Simulation summary

ωB97M-V//ωB97X-D3(BJ) gives gaseous RhBr⁺ (quartet, cation of: rhodium monobromide) (remark: the doublet is spin-contaminated, so the true gap may differ much) a ΔE_elec (doublet − quartet) of 0.27 eV.
r2SCAN on r2SCAN+rVV10 geometries gives a surface Ru atom (bonded to 8 Ru; level with the surface's top heavy atom; one of 8 alike) of bare Ru(10-10) a Bader atomic charge q(Ru) in the electronic ground state of -0.05 e and a Ru Bader charge (core-hole state, incl. hole charge) of -0.31 e.
PBEsol on r2SCAN geometries gives Tl on Al's site at the I1 stacking fault on (0001) in AlN (P63mc) (charge 0) (remark: not checked against measurements) an E_seg at the site nearest the fault plane, negative for binding of -0.121 eV and a minimum segregation energy among sites near the fault, negative if attractive of -0.195 eV.
PBE0-D3(BJ)/SMD//B3LYP-D4 with no outer waters predicts that the aqueous conversion of [Zn(NH3)3(H2O)3]²⁺ (distorted octahedral, singlet) to [Zn(NH3)3(H2O)]²⁺ (tetrahedral, singlet) (mass-balanced with liquid-phase water) (remark: not checked against measurements) has a standard Gibbs energy change at 25 °C of -26.1 kJ/mol.
HSE06 ΔSCF on r2SCAN geometries gives an O atom (neighbours Zn at 1.96 Å (which has 4 O), Zn at 1.98 Å (4 O), Zn at 2.01 Å (4 O), In at 2.20 Å (6 O); 2.57 Å from the defect) at an O vacancy (charge 0; the missing O was bonded to 1 Ga and 3 Zn; nearest metals Ga at 1.4 Å, Zn at 1.7 Å, Zn at 2.0 Å, Zn at 2.2 Å and In at 2.9 Å) in amorphous In-Ga-Zn oxide (In:Ga:Zn = 1:1:2) (remark: not checked against measurements; a learned potential made the glass) a ΔBE(O 1s) relative to the O mean in the defect-free film of -0.19 eV.
transition-state theory on r2SCAN+rVV10 predicts that MoO2Cl2 adsorbed on a full inhibitor layer of hexafluoroacetylacetone (enol) (bound by Hhfac + OH* → C5HO2F6* + H2O; 2.7 per nm²) on a-Al₂O₃ slab with 7.2 surface OH per nm² (cell footprint 1.11 nm², gas pressure set to 10 Pa) (remark: not checked against measurements; one patch of a glass that a learned potential made; the slab has a lower form; with estimated vibrations) has a log₁₀ of the equilibrium fractional surface coverage of the undissociated molecule at 400 °C, reactions excluded of -9.7.
B2GP-PLYP-D3(BJ)//ωB97X-D3(BJ) predicts that the dissociation of gaseous Rh(NH₂)₂ into Rh(NH₂) and NH₂ (remark: not checked against measurements) has a dissociation energy at 0 K of 2.93 eV.
rev-vdW-DF2//r2SCAN+rVV10 gives the etch step *MoO2 + *Cl → MoO2Cl(g) (the Mo is an adatom, and takes Cl from the terrace) on Mo(110) with 5.4×10¹⁴ Cl/cm² on its terrace (lateral cell area of 1.12 nm²) (remark: not checked against measurements; the initial surface has a lower form) a reaction energy, final state the adsorbed product in its most stable form found of -0.22 eV.
LAK on r2SCAN geometries predicts that a Ga atom (bonded to 5 O; 3.75 Å from the defect) at interstitial H (charge -1; as H on metal; nearest metals In at 1.9 Å, In at 1.9 Å, Ga at 2.7 Å, Ga at 2.8 Å and Ga at 3.3 Å) in amorphous In-Ga oxide (In:Ga = 1:2) (remark: such values missed their lab check; a learned potential made the glass; usually not the lowest form at this charge) has a C_Q(⁷¹Ga) of 23.4 MHz.
LDA on r2SCAN+rVV10 geometries predicts that a freestanding ZrO₂ membrane with (-111) faces and 5 cation layers, derived from the monoclinic P21/c polymorph (pristine surfaces, ε_biaxial = -3%) (remark: not checked against measurements) has a γ_surf (mean of both faces, relative to the equally strained crystal) of 1.2 J m-2, an energy difference ΔE relative to the undeformed monoclinic (P21/c) bulk crystal of 342.6 meV per cation, a ΔE_bulk of the parent crystal at the same strain vs. the strain-free m-phase (P21/c) of 30.9 meV per cation and a magnitude of the vacuum potential step across the slab of 0.00 eV.
r2SCAN+rVV10 predicts that a C atom (in C12H31AlN3; bonded to 3 H and C; 1.6 Å above the adsorbate-free surface's top heavy atom; one of 3 alike) of reacted Al(NEt2)3 (turned into C12H31AlN3 (with H from the slab, on O)) on hydroxylated α-cristobalite SiO₂(101) (single silanols, 4.9 OH/nm²) (coverage 0.61 × 10¹⁴ cm⁻²) (remark: other products may be lower) has an interatomic distance between bonded C and H atoms of 1.09 angstrom and a C–C bond length of 1.52 angstrom.
rev-vdW-DF2 gives the band of the bend of OH bonded to two Hf (the higher in wavenumber of 2 such; 2 modes per cell) at the reacting site before the step O-H* + HfBr4 → O-HfBr3* + HBr on hydroxylated (-111) surface of monoclinic HfO₂ with 2.3 terminal OH/nm² and 2.3 bridging OH/nm² (lateral cell size 1.3 nm²) (remark: such values missed their lab check in r2SCAN+rVV10) an intensity-weighted band center in the harmonic approximation of 1075 cm^-1.
r2SCAN+rVV10 gives polar Pca2₁ ZrO₂ containing Sr on 3.12% of cation sites together with compensating O-site vacancies on 1.56% of O sites ((111) film, -2% biaxial strain, Zr₃₁SrO₆₃ SQS cell, homogeneous polarization switching via the tetragonal phase) (remark: not checked against measurements) a ferroelectric switching barrier of 43.4 meV per formula unit, a ΔE between final and initial polarization states, E_final − E_initial, with dopants kept on their original sites of 36.7 meV per formula unit, a spontaneous polarisation along c, taken as half the switched charge of 51.9 μC/cm2 and an out-of-plane P_s of 30.9 μC/cm2.
r2SCAN+rVV10 predicts that the reaction O-H* + Sn(tBu)(NMe2)3 → O-Sn(tBu)(NMe2)2* + HNMe2 (first ligand exchange) on hydroxylated wurtzite ZnO(0001), with 5.6 bridging OH per nm² (1.08 nm² cell) (remark: the polar slab has an unscreened field) has a transition-state Bader charge of the reacting H atom of 0.55 e, a transition-state Bader charge of the reacting Sn atom of 2.14 e and a transition-state Bader charge of the reacting N atom of -1.20 e.
r2SCAN+rVV10 predicts that bis(ethylcyclopentadienyl)ruthenium adsorbed on a full inhibitor layer of butanethiol (bound by BuSH → C4H9S* + ½ H2; 6.1 per nm²), less one molecule per cell, on bare cobalt(0001) (lateral cell area: 1.47 nm²) (remark: not checked against measurements) has a molecular adsorption energy, E(surface + molecule) − E(surface) − E(molecule) of -0.58 eV.
rev-vdW-DF2 gives solid Mo(C6H9)(C5H5)(CO)2 (C6H9 has SMILES C1=CCCC[CH-]1) (molecular crystal, space group P21/c, 4 formula units per primitive cell, hypothetical packing copied from the Cr analogue) (remark: this method missed its lab check on differences between like compounds; this functional's sublimation energies depend on the pseudopotentials) an electronic sublimation energy (no vibrational corrections) of 108.8 kJ/mol, an enthalpy of sublimation at 298 K, estimated as the static sublimation energy minus 2RT of 103.9 kJ/mol, an energy required to separate the crystal into isolated molecules frozen at their crystal geometry of 110.5 kJ/mol and a ΔE_intra (crystal conformation → relaxed gas-phase conformation) of -1.7 kJ/mol.
HSE06 hybrid DFT predicts that a C dangling bond with three Si back bonds near the interface of SiO₂ on 4H-SiC{0001} polar faces (distance from interface 2 1.0 Å, within 4H-SiC, (000-1) C-face in contact with SiO₂) (remark: one site in one model) has a spin-only total magnetic moment of the supercell, charge state +1 of 0.00 Bohr magnetons, a d_min of the C atom (bond to Si, q = +1) of 1.862 angstrom and an IAO charge on the carbon atom (q = +1) of -0.58 e.
transition-state theory on rev-vdW-DF2//r2SCAN+rVV10 gives the reaction AlMe2(OiPr) → C5H12AlO* + H* (by C-H scission; AlMe2(OiPr) = isopropoxodimethylaluminium) at a full inhibitor layer of acetic acid (bound by AcOH → C2H3O2* + ½ H2; 6.7 per nm²) on bare Cu(111) (1.48 nm² cell, gas at 10 Pa) (remark: not checked against measurements; the inhibitors move aside, over an unknown barrier; with estimated vibrations) a log10 of the forward rate constant from the adsorbed state (s⁻¹) at 250 °C of -3.3.
ωB97M-V//ωB97X-D3(BJ) gives gas-phase fragmentation of the PbCl₂⁻ anion to PbCl⁻ and atomic chlorine (remark: not checked against measurements) a dissociation energy at 0 K of 3.96 eV.
DFT-LDA gives an AbbA BccB-stacked parallel InSe bilayer (4 GPa pressure applied perpendicular to the layers, first letter is the lowest site, anion sites in capitals) (remark: not checked against measurements) a valence band edge referenced to the upper vacuum level of -5.608 eV and a CB edge position vs. top vacuum level of -4.713 eV.
HSE06 hybrid DFT predicts that V_O with added S near the a-Al₂O₃/a-InGa₃Zn₂O₈ interface (0.7 Å into the a-Al₂O₃ from interface 1) (remark: one site in one model; the glass itself may hold the carrier; includes a wider rearrangement of the stack; an unsure charge correction; its depth differs with its charge; this method missed its lab check) has an ε(+4/+3) − E_VBM, a-InGa₃Zn₂O₈ of 0.98 eV and an ε(+2/0) − E_VBM, a-InGa₃Zn₂O₈ of 2.84 eV.
DFT (PBEsol) gives a single Ru adatom on Ir(111) under 3% of biaxial tension (remark: the same calculation in r2SCAN+rVV10 missed its lab check on metal adatoms; functionals disagree on its spin) an E_b of the adatom relative to the free atom (negative = bound) of -6.264 eV.
r2SCAN meta-GGA predicts that an In atom (neighbours O at 2.09, 2.13, 2.18, 2.18, 2.19 and 2.19 Å; nearest metal Zn at 2.96 Å; 4.18 Å from the defect) at interstitial H (charge 0; as H on metal; nearest metals Zn at 1.7 Å, Zn at 1.8 Å, Ga at 2.6 Å, Ga at 3.3 Å and Zn at 3.3 Å) in low-density a-InGaZnO₄ (ρ = 5.53 g/cm³) (remark: a learned potential made the glass; this method's Ga and In couplings were 30 to 70% too small in two measured radicals; the isotropic part lacks core polarization; this form is never the stable one in HSE06) has an A_iso(¹¹⁵In) of -85.0 MHz, a smallest-magnitude principal value of the ¹¹⁵In hyperfine tensor of -73.0 MHz, a principal ¹¹⁵In hyperfine coupling constant of intermediate magnitude of -89.0 MHz and a strongest principal hyperfine coupling to the indium-115 nucleus of -92.9 MHz.
optB88-vdW//rev-vdW-DF2 gives SiClI(ads) → SiCl(ads) + I(ads) on Si-terminated TaSi₂(10-12) (remark: the same calculation in rev-vdW-DF2 missed its lab check) a barrier height from the adsorbed reactant to the transition state of 0.05 eV.